Ca2Pt2Cd in Immm, structure optimized with r2SCAN, axes chosen so that c > b > a by LAK + Boltzmann transport with a constant mean free path (remark: not checked against measurements) → three-axis-averaged transverse orbital Δρ/ρ(0) at Bℓ = 100 T nm (ℓ the mean free path) 0.75 %, three-axis-averaged transverse orbital Δρ/ρ(0) at Bℓ = 1000 T nm (ℓ the mean free path) 26 %, longitudinal Lorentz-force magnetoresistance Δρ/ρ_0 (three-axis mean, B × mean free path = 100 T nm) 0.28 %, longitudinal Lorentz-force magnetoresistance Δρ/ρ_0 (three-axis mean, B × mean free path = 1000 T nm) 7.6 %
InGaZnO4 in P2/m, Hf on In's site next to interstitial O, Ga and Zn ordered in rows, charge 0, spin 1/2, on the In site with 6 O at a mean 2.19 Å, about Cs symmetry, nucleus: In with 6 O at 2.13 to 2.28 Å, 3.04 Å from the atom with the most spin, mean of 2 alike by PBEsol on HSE06 geometries (remark: this charge is never the stable one; the isotropic part lacks core polarization) → indium-115 isotropic HFC constant -11.6 MHz, ¹¹⁵In anisotropic HF coupling A_aniso (A∥ = A_iso + 2A_aniso) -0.22 MHz